Calculated properties

Ga2LuGe2 (I4/mmm), on the lattice of LaGa2Ge2
functional: r2SCAN meta-GGA
N(E) within ~0.2 eV of E_F: 0.359 states/eV per atom
unscreened plasma energy averaged over polarisation directions: 7.334 eV
intraband plasma frequency ω_p (E ∥ ab): 8.535 eV
free-carrier plasma energy in the c direction: 3.959 eV
direction-averaged resistivity scaling figure of merit (ρ_0λ): 10.57 10⁻¹⁶ Ω m²
ab-plane ρ × λ: 8.155 10⁻¹⁶ Ω m²

Ni5Ir (Cmmm), -2.25% biaxial strain in the (010) plane
functional: DFT-LDA
N(E) within ~0.2 eV of E_F: 1.962 states/eV per atom
spin polarization near E_F: -13.53 %
highest spin moment of any atom: 0.341 Bohr magnetons